With r2SCAN+rVV10, we obtain for an anatase TiO<sub>2</sub> supercell of 16 formula units with 3 P and 1 Li substituting for Ti (stress-free P1 structure, lowest-energy arrangement identified) (remark: not checked against measurements) a shortest cell length of 3.747 Å, an intermediate unit-cell length of 3.800 Å, a lattice constant along the longest crystallographic axis of 9.908 Å, a volume per formula unit of 35.22 Å³ and a largest displacement magnitude u<sub>max</sub> from ideal positions of 1.04 Å.